Si₁₆TaY₁₅ [Cmm2] by r²SCAN => ΔHf -0.8 eV atom⁻¹
CuMnNiO₄ [P4₁22] by r2SCAN+U => ΔHf -1.4 eV atom⁻¹
Hf4C3N [R-3m] by r²SCAN => ΔHf -1.3 eV atom⁻¹
CdGe₂P₄Zn [I4̄] by r²SCAN => ΔHf -0.2 eV atom⁻¹
Al₇Ga₂₄N₃₂Sb [P1], non-spin-polarized by r2SCANh => ΔHf -0.8 eV atom⁻¹
BGeNi₄ [C2/c] by r²SCAN => ΔHf -0.2 eV atom⁻¹
Bi₃Ga₅O₁₂ [Ia3̄d] by HSE06 => ΔHf -1.6 eV atom⁻¹
Hf₂Ni₃Si [R3̄m] by r²SCAN => ΔHf -0.6 eV atom⁻¹
HfTa₂Te₆ [C2/m] by r2SCAN+D4 => ΔHf -0.6 eV atom⁻¹
S₂TeY₄ [R3̄m] by r2SCAN+rVV10 => ΔHf -1.8 eV atom⁻¹
O₈₈Sr₇Ta₃₂Zn [P312] by r²SCAN => ΔHf -3.2 eV atom⁻¹
IrNdZr [P4/nmm] by r²SCAN => ΔHf -0.7 eV atom⁻¹